DFT-PBEsol run on perovskite BaTiO3 with 1 Zn_Ti and 2 Ta_Ti substitutions in 8 formula units, Cm symmetry, lowest in energy of the configurations tested, zero-stress cell, axes apc ≤ bpc ≤ cpc, single domain at constant strain and 0 K (remark: the same calculation in r2SCAN+rVV10 missed its lab check; the cell is polar, so this may be a frozen ferroelectric's response) finished: mean static permittivity = 68.6, static permittivity along a = 76.0, static permittivity along b = 64.9, static permittivity along c = 64.9